First-principles data

Zr2IrAl3 [R-3m], iridium-193 Mössbauer spectra | DFT (r2SCAN) | δ(Ir) relative to metallic Ir: 0.61 mm/s
Zr3Ir5 [Cmmm] | DFT (r2SCAN) | optical absorption per unit volume of a small spherical particle in water between 400 and 700 nm: 9.5 μm²/μm³ | optical absorption per unit volume of a small spherical particle in water between 700 and 1350 nm: 4.1 μm²/μm³
AuIn4S3 [Pmmn] | r²SCAN+rVV10 | average interband contribution to Im(ε) in the 800–2500 nm range: 18
Ca2PdGa12 [P4/mmm] | DFT (r2SCAN) | avg. Bader charge (Ca): 1.38 e | avg. Bader charge (Pd): -0.97 e | avg. Bader charge (Ga): -0.15 e
AgAu5Zn3 [P63/mcm] | DFT (r2SCAN) | volume per atom: 16.4 Å³/atom
HfNbB2 [Amm2] | DFT (r2SCAN) | ħω_p (intraband, unscreened): 4.86 eV | minimum unscreened ħω_p over polarizations: 3.44 eV | lowest volume plasmon energy Ep: 21.42 eV | fraction of incident sunlight absorbed by an opaque specimen: 48 % | visible light transmission (VLT) through a 10 nm film: 26 % | bandwidth of hyperbolic dispersion: 0.15 eV
Hf6NbRh5 [Immm] | DFT (r2SCAN) | ρλ product along the least favorable axis: 17.6 ×10⁻¹⁶ Ω m²
Pd3Zn [Pmmn] | DFT (r2SCAN) | imaginary part of the interband dielectric function at 3 eV: 11 | imaginary part of the interband dielectric function at 5 eV: 5.6